r2SCAN run on Ba₂Au₃In₄Sn [P4̄m2], Mössbauer hyperfine parameters of 119Sn finished: chemical isomer shift of tin relative to SnO₂ or CaSnO₃ = 2.28 mm/s, Mössbauer quadrupole splitting of tin = 1.23 mm/s, electric field gradient (EFG) Vzz at tin nuclei = -14.8 ×10²¹ V/m², asymmetry parameter η of the Sn EFG tensor = 0.00
r2SCAN run on CaIr₃Si₂ [Imma] finished: ρλ product along the least favorable axis = 44.1 ×10⁻¹⁶ Ω m²
r2SCAN run on Sr₂Au₁₇ [R3̄m] finished: ρλ product along the least favorable axis = 30.2 ×10⁻¹⁶ Ω m²
r2SCAN run on Zr₄Zn₃In [P4/mmm] finished: plasma frequency ωp = 2.79 eV, square root of the mean-square Fermi velocity = 3.57 ×10⁵ m/s, ρλ = 23.7 ×10⁻¹⁶ Ω m², minimum plasma energy ħω_p = 1.63 eV, maximum plasma frequency = 3.22 eV, ρ × λ (best axis) = 17.6 ×10⁻¹⁶ Ω m²
r2SCAN run on LaY₄Ag [P4/mmm] finished: maximum spin moment within an atomic sphere = 0.30 Bohr magnetons
r2SCAN+rVV10 run on BaMg₂Sb₂ [I4/mmm] finished: pressure derivative of the band gap = -59.6 meV/GPa, theoretical slope of Eg versus the natural logarithm of volume = 2.26 eV, theoretical volume deformation potential of the minimum direct band gap = 2.81 eV, bulk modulus (K) = 38.0 GPa
r2SCAN run on ZrTe [P-6m2] finished: per-atom electron population of the occupied Zr(4d) states = 3.3, centroid of the occupied Zr 4d PDOS (EF = 0) = -2.54 eV, per-atom electron population of the occupied Te(5s) states = 1.6, centroid of the occupied Te 5s PDOS (EF = 0) = -12.70 eV, per-atom electron population of the occupied Te(5p) states = 4.3, centroid of the occupied Te 5p PDOS (EF = 0) = -4.46 eV
r2SCAN shifted to the HSE06 gap run on Cs₂PuTa₃O₁₂ [R3̄m] finished: no(589 nm) = 2.31, refractive index nc at 589 nm = 2.34
r2SCAN run on Zr4AlN2 [Cmcm] finished: elastic stiffness constant C11 = 274 GPa, elastic stiffness constant C12 = 118 GPa, elastic stiffness constant C13 = 107 GPa, elastic stiffness constant C22 = 267 GPa, elastic stiffness constant C23 = 121 GPa, elastic stiffness constant C33 = 281 GPa
r2SCAN run on BaPdPt [Imma] finished: elastic stiffness constant C44 = 37.3 GPa, elastic stiffness constant C55 = 41.5 GPa, elastic stiffness constant C66 = 25.5 GPa
r2SCAN+rVV10 run on AgMg2GaSe4 [I-42m] finished: modulus of rigidity (G) = 17.0 GPa, modulus of elasticity = 46.3 GPa, Poisson ratio = 0.36, density ρ = 4.45 g/cm^3, bulk modulus (K) = 54.9 GPa, Ranganathan–Ostoja-Starzewski anisotropy index = 1.1
r2SCAN run on BaBeUS₄ [P2₁/m] finished: mean Bader charge on barium atoms = 1.53 e, mean Bader charge on beryllium atoms = 1.67 e, mean Bader charge on uranium atoms = 2.16 e, mean Bader charge on sulfur atoms = -1.34 e
r2SCAN run on CaZrNbIr₂ [I4̄m2] finished: average Bader volume of Ca = 14.3 Å³, average Bader volume of Zr = 14.8 Å³, average Bader volume of Nb = 16.9 Å³, average Bader volume of Ir = 30.6 Å³
r2SCAN shifted to the HSE06 gap run on Y₆MoO₁₂ [R3̄] finished: no(589 nm) = 2.16, refractive index nc at 589 nm = 2.12
r2SCAN run on Ta₂NiB₂ [Immm] finished: elastic stiffness constant C44 = 228 GPa, elastic stiffness constant C55 = 237 GPa, elastic stiffness constant C66 = 198 GPa
r2SCAN+rVV10 run on CsTlAgTe2 [C2/m] finished: electric field gradient (EFG) Vzz at silver nuclei = 6.79 ×10²¹ V/m², asymmetry parameter η of the Ag EFG tensor = 0.35
r2SCAN run on Mg₅Bi [Pmmn] finished: B0 = 41 GPa
r2SCAN+rVV10 run on Ta2VTe2Se4 [P3m1] finished: tantalum 5d density of states at the Fermi energy per eV per tantalum atom = 0.93, vanadium 3d density of states at the Fermi energy per eV per vanadium atom = 0.25, tellurium 5s density of states at the Fermi energy per eV per tellurium atom = 0.001, tellurium 5p density of states at the Fermi energy per eV per tellurium atom = 0.065, selenium 4p density of states at the Fermi energy per eV per selenium atom = 0.11
r2SCAN run on PdAuGa₄ [I4₁/amd] finished: unscreened free-electron (Drude) plasma energy = 7.75 eV, lowest bare plasma energy over all polarisations = 7.65 eV, lowest-energy plasmon = 14.49 eV, −Re(ε)/Im(ε) at a wavelength of 633 nm = 0.80, solar absorptance of an opaque sample = 25 %, visible light transmittance of a 10 nm film = 29 %
r2SCAN+U run on Mg₄Mn₉O₁₃ [R3m] finished: ab-plane effective electron mass = 0.35 m0, electron effective mass along c = 3.7 m0
r2SCAN run on CaYPtZn [Amm2] finished: electric field gradient (EFG) Vzz at zinc nuclei = 5.85 ×10²¹ V/m², asymmetry parameter η of the Zn EFG tensor = 0.55, size of the Zn NMR quadrupolar coupling CQ = 17.3 MHz, highest-frequency Zn NQR line = 4.92 MHz
r2SCAN run on NiPt₂Ge₃ [C2/m] finished: interband imaginary permittivity ε″ at 3 eV = 11, interband imaginary permittivity ε″ at 5 eV = 10
r2SCAN run on MnAgAu₂ [I4̄m2] finished: maximum spin moment within an atomic sphere = 4.34 Bohr magnetons
r2SCAN run on Hf₄GaGe₇ [I4̄m2] finished: cell volume per atom = 17.7 Å^3/atom